Calculations on a substitutional S impurity at the N site (site 2 of 4) in AlN6Sc5 [P2/m] (1 out of 12) with MACE-MPA-0+D3(BJ) (machine-learned potential) yield a substitution energy of 1.31 eV.
Calculations on a substitutional Ge impurity at the Al site (4-fold site) in olivine-type Al2MgS4 (1 out of 8) with DFT-PBE (remark: doubtful: it includes the strain energy of another functional's geometry) yield a substitution energy of 2.97 eV.
With r²SCAN+rVV10, we obtain for Cd substituting for Al in C15 CaAl2 [Fd-3m] (1 in 32) (remark: doubtful) a substitution energy of 0.36 eV.
With PET-OMat-S (machine-learned potential), we obtain for a substitutional Ge impurity at the Ga site in GaTi2 [P63/mmc] (1 out of 12) a substitution energy of -0.51 eV.